{"compound": "(0001) surface of α-quartz SiO2, originally bare and siloxane-terminated, then dosed with 4.9 HF per nm²", "system": "recoil ejection of Si(OH)2 from the surface, 19.47 eV center-of-mass recoil of Si(OH)2 along the outward normal, with its Si atom 1.32 Å below the highest atom and 2 Si-O bonds to the substrate, cell area 1.44 nm², T = 0 K, one trajectory", "method": "r2SCAN molecular dynamics", "angle of its flight from the normal (as the SiO(OH)2 comes clear) [degrees]": 43, "kinetic energy of its lateral motion (as the SiO(OH)2 comes clear) [eV]": 0.84, "kinetic energy of its rotation and vibration (as the SiO(OH)2 comes clear) [eV]": 1.34, "kinetic energy of the slab (as the SiO(OH)2 comes clear) [eV]": 3.21, "largest displacement in the slab (as the SiO(OH)2 comes clear) [Å]": 2.35}